We ran CCSD(T)//ωB97X-D3(BJ) on the gas-phase dissociative electron attachment e⁻ + n-C5H12 → CH3CH2CH2CH2CH2⁻ + H (parent molecule: pentane) (remark: not checked against measurements) and found that its thermochemical threshold energy at 0 K is 4.28 eV.